transition-state theory on RPBE with r²SCAN+rVV10's prefactor run on single cobalt atom on the (110) face of silver (remark: the same calculation in r2SCAN+rVV10 missed its lab check on barriers; the adatom is metastable, as it's lower once it enters or rearranges the surface) finished: per-path rate constant for hopping in the direction with the second-lowest barrier at 25 °C = 2.1e-06 s⁻¹, per-path rate constant for hopping in the direction with the second-lowest barrier at 100 °C = 0.0096 s⁻¹, per-path rate constant for hopping in the direction with the second-lowest barrier at 250 °C = 150 s⁻¹, per-path rate constant for hopping in the direction with the second-lowest barrier at 400 °C = 30000 s⁻¹